DFT results

[rev-vdW-DF2] Sc2AgSn in #225: N(E) within ~0.2 eV of EF = 1.093 states/eV per atom, ⟨vF⟩ = 1.848 10⁵ m/s
[HSE06] LaInAlGe2 in #156: N(E) within ~0.2 eV of EF = 0.295 states/eV per atom
[r2SCAN] Nd3SnN in Pm-3m: N(E) within ~0.2 eV of EF = 1.321 states/eV per atom, degree of spin polarisation around EF = 80.51 %, maximum local spin moment = 3.030 μ_B
[WC] MgNi2In in #123: N(E) within ~0.2 eV of EF = 0.595 states/eV per atom, ⟨vF⟩ = 4.935 10⁵ m/s
[TM] TiGeAs in #107: N(E) within ~0.2 eV of EF = 0.339 states/eV per atom, ⟨vF⟩ = 6.226 10⁵ m/s
[PBEsol] La4SnSe3 in #139, +0.8% uniaxial strain along [100]: N(E) within ~0.2 eV of EF = 0.457 states/eV per atom, strain energy = 0.934 meV/atom, uniaxial stress (tension positive) = 1.242 GPa
[r²SCAN+SOC] HfTaNbC2 in #44, -2% biaxial strain in the (001) plane: N(E) within ~0.2 eV of EF = 0.271 states/eV per atom
[PBEsol] W3Fe5 in P4/mmm, at 3 GPa: N(E) within ~0.2 eV of EF = 0.812 states/eV per atom, degree of spin polarisation around EF = 3.67 %, maximum local spin moment = 1.988 μ_B
[LDA] IrNiSn4 in R-3m: N(E) within ~0.2 eV of EF = 0.410 states/eV per atom
[rSCAN] Nb3Cu2Al in #123: N(E) within ~0.2 eV of EF = 0.617 states/eV per atom
[WC] TaNbSn in I4mm: N(E) within ~0.2 eV of EF = 0.479 states/eV per atom, ⟨vF⟩ = 4.575 10⁵ m/s
[SOGGA11] Rh2ZnAl in Fm-3m, -1% uniaxial strain along [001]: N(E) within ~0.2 eV of EF = 0.293 states/eV per atom, ⟨vF⟩ = 7.474 10⁵ m/s, strain energy = 1.051 meV/atom, uniaxial stress (tension positive) = -1.995 GPa
[WC] NbRuPtCu in #47: N(E) within ~0.2 eV of EF = 0.252 states/eV per atom, ⟨vF⟩ = 4.867 10⁵ m/s
[r2SCAN] Ir2PdMg3 in Cmmm: N(E) within ~0.2 eV of EF = 0.366 states/eV per atom
[r²SCAN+rVV10] SnReS4 in #8: N(E) within ~0.2 eV of EF = 0.158 states/eV per atom
[r2SCAN] Hf2Nb2Zn in #139: N(E) within ~0.2 eV of EF = 0.965 states/eV per atom, orientationally averaged unscreened plasma frequency = 5.153 eV, ħω_p,ab = 5.845 eV, c-axis unscreened plasma energy = 3.366 eV, ⟨ρλ⟩ (orientational average) = 8.134 10⁻¹⁶ Ω m², bulk resistivity × MFP, basal plane = 6.226 10⁻¹⁶ Ω m²